Na3Ca2NbSe6 in C2/m; r2SCAN + spin-orbit coupling; valence-band spin-orbit splitting ΔSO: 0.42 eV; SOC-induced valence-band spin splitting: 0.00 meV; linear spin-splitting coefficient for holes: 0.00 eV Å; SOC-induced conduction-band spin splitting: 0.00 meV; conduction band spin splitting parameter αc: 0.00 eV Å
Cm2CF2 in P-3m1; r²SCAN; splitting between the top valence band and the next same-spin band: 0.02 eV
ordered LaNiSb0.5P0.5 in P-6m2; r²SCAN; plasma energy: 2.75 eV; Fermi velocity vF (rms): 3.81 ×10⁵ m/s; product of resistivity and mean free path: 26.8 ×10⁻¹⁶ Ω m²; minimum plasma frequency: 1.58 eV; ωp,max: 3.18 eV; ρλ product along the best axis: 21.1 ×10⁻¹⁶ Ω m²
Ti2CoIr2CuGa2 in P-4m2; r²SCAN; electric field gradient (EFG) Vzz at gallium nuclei: -0.65 ×10²¹ V/m²; ηQ(Ga): 0.80; abs(CQ) for Ga: 2.70 MHz; position of the highest-frequency peak in the gallium NQR spectrum: 1.48 MHz